Crystal & Symmetry & System & Theory & Remark & Result \\
\hline
SbVAs₂I₂ & P6̄m2 & - & PBE+D3(BJ) & - & density of states within about 0.2 eV of the Fermi level 0.615 states/eV per atom; spin polarisation near the Fermi level 34.15 %; largest spin moment on one atom 0.995 μB \\
TaTiRu$_2$ & P4/mmm & +3% (100) biaxial strain & DFT-LDA & - & density of states within about 0.2 eV of the Fermi level 0.830 states/eV per atom; energy relative to the unstrained cell 32.48 meV/atom; mean in-plane stress, positive in tension 11.85 GPa \\
Fe$_2$PBr & R$\bar{3}$m & - & revTPSS & doubtful & density of states within about 0.2 eV of the Fermi level 0.336 states/eV per atom; spin polarisation near the Fermi level -42.35 % \\
Au4MgGe & P-6m2 & - & PW91 & - & density of states within about 0.2 eV of the Fermi level 0.354 states/eV per atom \\
SiTi & I$\bar{4}$m2 & in the unit cell of SiSn & WC & - & density of states within about 0.2 eV of the Fermi level 0.545 states/eV per atom; mean Fermi velocity 2.967 10⁵ m/s \\
MoSi2-type Au2Al & I4/mmm & - & r²SCAN & - & density of states within about 0.2 eV of the Fermi level 0.222 states/eV per atom; mean Fermi velocity 12.37 10⁵ m/s \\
PbHgSTe & Pmm2 & - & GGA-PBEsol & - & density of states within about 0.2 eV of the Fermi level 0.092 states/eV per atom \\
Hf2Zr2C3N & R3m & - & GGA-PBE & - & density of states within about 0.2 eV of the Fermi level 0.157 states/eV per atom \\
Ti$_4$CN & I$\bar{4}$m2 & +1% (001) biaxial strain, out-of-plane dimension fixed & optB88-vdW & - & density of states within about 0.2 eV of the Fermi level 0.561 states/eV per atom \\
HfTaS3Se & P3m1 & -2.25% uniaxial strain along [1-100] & r2SCAN+D3(BJ)-ATM & - & density of states within about 0.2 eV of the Fermi level 0.345 states/eV per atom; energy relative to the unstrained cell 4.874 meV/atom; uniaxial stress, positive in tension -3.226 GPa \\
In$_2$GaS$_3$ & Immm & +1.5% (001) biaxial strain & GGA-PBE & - & density of states within about 0.2 eV of the Fermi level 0.310 states/eV per atom; energy relative to the unstrained cell 2.456 meV/atom; mean in-plane stress, positive in tension 1.280 GPa \\
TaW2MoN4 & P3m1 & +2.4% biaxial strain in the (0001) plane, other dimensions held & GGA-PBEsol & - & density of states within about 0.2 eV of the Fermi level 0.739 states/eV per atom; energy relative to the unstrained cell 20.76 meV/atom; mean in-plane stress, positive in tension 11.41 GPa \\
AuCu$_2$Ti & F$\bar{4}$3m & - & rVV10 & - & density of states within about 0.2 eV of the Fermi level 0.882 states/eV per atom; mean Fermi velocity 3.085 10⁵ m/s \\
Li2NbOsS6 & R-3 & at 2 GPa & GGA-PBEsol & - & density of states within about 0.2 eV of the Fermi level 0.700 states/eV per atom \\
V$_3$NbC$_4$ & Cmmm & in the unit cell of Ta$_3$NbC$_4$ & GGA-PBE & - & density of states within about 0.2 eV of the Fermi level 0.656 states/eV per atom \\
InBPAs & Pmm2 & - & GGA-PBE & doubtful & density of states within about 0.2 eV of the Fermi level 0.086 states/eV per atom \\